Formula, Space group, System, Functional, Remark, Result
Ag2SiS3, "Cmc2_1, no. 36", "Ga substitutional on Si, substitution level 1/6", PET-OMat-S (machine-learned potential), -, substitution energy E_sub 0.17 eV
Pb2Sn2S3Se, R-3m, "(10-10) surface, 4.8 Å film", LDA, doubtful: it includes the strain energy of another functional's geometry, surface energy 0.40 J m-2
TiTa2Ge2 (100), "P4/mbm, no. 127", slab thickness = 10.1 Å, r2SCAN, -, electron work function 4.30 eV
YNi4Sb2, "P4_2/mnm, no. 136", "neutral Sb vacancy, 28-atom simulation cell", rev-vdW-DF2, -, N(E) within ~0.4 eV of E_F 0.824 states/eV per atom
LaIr2PdAl4, "R-3m, no. 166", "Ni substitutional on Al (13-fold site), substitution level 1/16", HSE06, -, N(E) within ~0.4 eV of E_F 0.321 states/eV per atom
ZrTaNb4N6, "P3m1, no. 156", "Sb substitutional on Nb (site 4 of 4), substitution level 1/16", PET-OMAD-S (machine-learned potential), -, substitution energy E_sub 5.70 eV
delta-Al3Ni2, -, "Li substitutional on Al (6-fold site), substitution level 1/18", r²SCAN+rVV10, -, substitution energy E_sub 1.66 eV
Sn6Si5C, "Cm, no. 8", -, PBEsol, -, atomic volume 24.7 Å^3/atom
PoSbBr, "P3m1, no. 156", "free-standing 2D crystal, 1 layer thick", HSE06+D3(BJ), doubtful, electron affinity (EA) 5.10 eV
Fe, "Fm-3m, no. 225", -, rMS-RPBEl, -, N(E) within ~0.2 eV of E_F 1.028 states/eV per atom; mean carrier speed at the Fermi energy 3.501 10⁵ m/s; spin polarisation in the vicinity of the Fermi level -71.14 %
TiCo6Si6, "P6/mmm, no. 191", -, PBEsol, -, N(E) within ~0.4 eV of E_F 0.668 states/eV per atom; spin polarisation in the vicinity of the Fermi level -1.44 %; isotropic shear modulus μ (Hill approximation) 143.9 GPa; isotropic Young's modulus in the Voigt–Reuss–Hill (VRH) scheme 355.5 GPa; elastic constant C11 396.4 GPa; elastic constant C12 103.2 GPa
BaMgAu (101), "P4/nmm, no. 129", slab thickness = 4.0 Å, WC, doubtful, N(E) within ~0.2 eV of E_F 0.653 states/eV per atom
RhPt3, I4/mmm, "Fe substituting for Rh, 1 in 8", r2SCAN, -, "lattice constant a 3.902 angstrom; c 7.850 angstrom; doped-site bond distance d_avg, averaged over the 12 nearest neighbours 2.739 angstrom; atomic volume change ΔΩ/Ω_0 0.322 %"
Y3RuIn3Ge2, P-62m, "(10-10) surface, 6.3 Å film", PBEsol, -, electron work function 3.48 eV
TiV, "P4/nmm, no. 129", "Hf substitutional on Ti, substitution level 1/16", TM, doubtful: it includes the strain energy of another functional's geometry, substitution energy E_sub 0.13 eV
PtPd6Ag2 (100), "C2/m, no. 12", slab thickness = 8.3 Å, PBEsol, -, electron work function 4.84 eV
ordered Si2.5Ge0.5C2, "Imm2, no. 44", -, r2SCAN, -, atomic volume 11.9 Å^3/atom
MnFePt4Ga2, "P4/mmm, no. 123", -, PBEsol+DMFT, -, max. long-lived d moment (PM state) 3.868 Bohr magnetons; maximum equal-time d-shell moment 3.973 Bohr magnetons
MgSc2MnO6, "R-3, no. 148", -, PBEsol, doubtful, conduction-band effective mass 2.46 m_0
VOF2, "Pnn2, no. 34", "Mn substitutional on vanadium, substitution level 1/8", HSE06, doubtful, calculated max. energy gap near E_F 0.778 eV
PbSn4S5, "I4, no. 79", "neutral antisite Sn on the S sublattice (next to 1 Pb and 5 Sn), 30-atom simulation cell", HISS, "doubtful: the cells may differ in a second way, such as a distortion that only some of them made, so their differences needn't come from the stated change", calculated gap between the highest occupied and lowest unoccupied levels 0.104 eV
BaSn2O3, "Pca2_1, no. 29", "P substitutional on O (site 2 of 3), substitution level 1/12", rMS-RPBEl, doubtful: it includes the strain energy of another functional's geometry, substitution energy E_sub 3.71 eV
Li3Ba2TaN4, C2/c, "(001) surface, 9.6 Å film", PBEsol, -, surface energy 0.85 J m-2
La2Co3PtAs4, "P-4m2, no. 115", -, r2SCAN, -, N(E) within ~0.4 eV of E_F 0.480 states/eV per atom; spin polarisation in the vicinity of the Fermi level -9.35 %; largest atomic spin magnetic moment 1.580 Bohr magnetons